First-principles data

PET-OMAD-S (machine-learned potential) run on Ag6AlIn3 (Cm) finished: lowest zone-centre optic mode frequency (negative when imaginary) = 53.77 cm⁻¹
PBEsol run on Fr2KAlCl6 (Fm-3m) finished: lowest zone-centre optic mode frequency (negative when imaginary) = 34.43 cm⁻¹, average ε∞ = 2.882, threshold energy for strong absorption (10 per micrometer) = 5.948 eV, 589 nm reflectivity = 8.557 %, optical constant n at 589 nm = 1.827, extinction coefficient at 589 nm = 0.000
PET-OMat-S (machine-learned potential) run on WMoIrCu (Pmm2) finished: lowest zone-centre optic mode frequency (negative when imaginary) = 91.82 cm⁻¹
PBEsol run on Fe7Co (R-3m) finished: lowest zone-centre optic mode frequency (negative when imaginary) = 171.2 cm⁻¹
PET-OMat-S (machine-learned potential) run on AuZn2 (Immm) (remark: doubtful) finished: lowest zone-centre optic mode frequency (negative when imaginary) = 99.93 cm⁻¹
MACE-MPA-0 (machine-learned potential) run on BeAg2VSe4 (I-4) finished: lowest zone-centre optic mode frequency (negative when imaginary) = 35.38 cm⁻¹
MACE-MPA-0 (machine-learned potential) run on Hf2Al2C3 (C2/m) finished: lowest zone-centre optic mode frequency (negative when imaginary) = 90.34 cm⁻¹
MACE-MPA-0 (machine-learned potential) run on PtGa2SnO6 (R3) finished: lowest zone-centre optic mode frequency (negative when imaginary) = -88.84 cm⁻¹
PET-OMat-S (machine-learned potential) run on LaRu2In2B (P4/mmm) finished: lowest zone-centre optic mode frequency (negative when imaginary) = 66.74 cm⁻¹
HSE06 run on HfNbZn6 (P4/mmm) finished: lowest zone-centre optic mode frequency (negative when imaginary) = 104.8 cm⁻¹
MACE-MPA-0 (machine-learned potential) run on Mn2CoNi4 (Imm2) finished: lowest zone-centre optic mode frequency (negative when imaginary) = 83.74 cm⁻¹
PET-MAD-S 1.6+D3(BJ) (machine-learned potential) run on C7H9N (C2/c), at p = 1.5 GPa finished: lowest zone-centre optic mode frequency (negative when imaginary) = 37.66 cm⁻¹